Simulation summary

formula, space group, system, theory, energy relative to the unstrained cell [meV/atom], "mean in-plane stress, positive in tension [GPa]"
CaCoF5, C2/m, -1% biaxial strain in the (001) plane, MACE-MPA-0 (machine-learned potential), 1.582, -1.685
Hf4TeSe3, C2, -0.8% biaxial strain in the (010) plane, PET-OMAD-S (machine-learned potential), 1.897, -1.902